Simulation summary

r²SCAN run on ordered NbW0.5Mo0.5 [Cmm2] finished: room-temperature resistivity = 7.7 μΩ cm
r²SCAN run on IrPd3 [I4/mmm] finished: room-temperature resistivity = 14.1 μΩ cm
GGA-PBEsol run on TaCo2Cu [P4/mmm] finished: room-temperature resistivity = 10.1 μΩ cm
r²SCAN run on CaPt2B2C [I4/mmm] finished: room-temperature resistivity = 16.5 μΩ cm
r²SCAN run on CaAg2La [Fm-3m], on the lattice of CaMg2La finished: room-temperature resistivity = 50.4 μΩ cm
r²SCAN run on W2MoSi6 [Fmmm] finished: room-temperature resistivity = 12.2 μΩ cm
GGA-PBEsol run on In2GaTe3 [P-3m1], +1% biaxial strain in the (0001) plane finished: room-temperature resistivity = 24.3 μΩ cm
r²SCAN run on Zn7Rh [Fm-3m] finished: room-temperature resistivity = 13.6 μΩ cm
GGA-PBEsol run on YCuBC [P4/nmm] finished: room-temperature resistivity = 24.9 μΩ cm
GGA-PBEsol run on YScCTe [P-6m2] finished: room-temperature resistivity = 57.3 μΩ cm
GGA-PBEsol run on CaLaGaSi [Amm2] finished: room-temperature resistivity = 56.7 μΩ cm
GGA-PBEsol run on Y2Pt3AuAl2 [P3m1] finished: room-temperature resistivity = 20.5 μΩ cm
GGA-PBEsol run on Ti5Al [Cmmm] (remark: doubtful) finished: room-temperature resistivity = 93.2 μΩ cm
GGA-PBEsol run on CaNiSi2 [R3m] finished: room-temperature resistivity = 24.5 μΩ cm
r²SCAN run on Ca3PtAl3Sn2 [P-62m] finished: room-temperature resistivity = 27.3 μΩ cm
GGA-PBEsol run on SrPd2P2 [P4/mmm] finished: room-temperature resistivity = 26.9 μΩ cm
r²SCAN run on YZr3 [Pmm2] finished: room-temperature resistivity = 59.2 μΩ cm
r²SCAN run on IrPt [R-3m], on the lattice of IrRh finished: room-temperature resistivity = 6.9 μΩ cm
r²SCAN run on Si3C [P6_3mc] finished: room-temperature resistivity = 44.7 μΩ cm
GGA-PBEsol run on La2CuNi2 [Immm] finished: room-temperature resistivity = 64.3 μΩ cm
r²SCAN run on Zr2CAs [P6_3/mmc] finished: room-temperature resistivity = 42.1 μΩ cm
GGA-PBEsol run on δ′-niobium nitride [P6_3/mmc], +1.6% uniaxial strain along [0001] finished: room-temperature resistivity = 16.5 μΩ cm; vs measured: unstrained NbN (phase not stated): resistivity 58 μΩ cm
GGA-PBEsol run on TiV2Au [F-43m] finished: room-temperature resistivity = 45.5 μΩ cm
GGA-PBEsol run on Ba4LiZn [P4/mmm] finished: room-temperature resistivity = 75.9 μΩ cm
GGA-PBEsol run on Ti3IrPdIn3 [P-6] finished: room-temperature resistivity = 126.1 μΩ cm
r²SCAN run on CaAu2Si2 [I4/mmm] finished: room-temperature resistivity = 12.8 μΩ cm
r²SCAN run on EuGe2-type barium disilicide finished: room-temperature resistivity = 32.3 μΩ cm
r²SCAN run on HfVCN [P-6m2], on the lattice of HfNbCN (remark: doubtful) finished: room-temperature resistivity = 82.4 μΩ cm
GGA-PBEsol run on Sc2TeSe [P-6m2] finished: room-temperature resistivity = 45.9 μΩ cm
r²SCAN run on Pt2CuSi [P4/mmm] finished: room-temperature resistivity = 15.9 μΩ cm
r²SCAN run on Y2CoZnC [P4/mmm] finished: room-temperature resistivity = 29.2 μΩ cm
GGA-PBEsol run on Y3IrPd2Al3 [P-62m] finished: room-temperature resistivity = 38.4 μΩ cm